Calculated properties

r2SCAN ΔSCF on r2SCAN+rVV10 geometries gives a C atom (in C5H5F3O2; bonded to H and 2 C) of reacted trifluoroacetylacetone (enol) (turned into C6H8F3O2 (with CH3 from the slab, on Si)) on α-cristobalite SiO2(101) with 2.4 OSiMe3 and 2.4 OH per nm² (coverage 0.61 per nm²) (remark: its lab check passed, but had no case like this; one of several forms of this termination; other products may be lower) a core-level C 1s binding energy (from the vacuum level of the adsorbate-free surface, calibrated to one measured line) of 288.98 eV.